Calculated properties

We ran HSE on Ga₄AlAs₂P₂Sb (Cm) (remark: doubtful: it includes the strain energy of another functional's geometry) and found that its energy of mixing from Ga4AlAs4Sb and Ga4AlP4Sb in the Cm structure is 2.045 meV/atom.
We ran PBE+D3(BJ) on Ga₄AlAs₃PSb (Cm) (remark: doubtful: it includes the strain energy of another functional's geometry) and found that its energy of mixing from Ga4AlAs4Sb and Ga4AlP4Sb in the Cm structure is -1.377 meV/atom.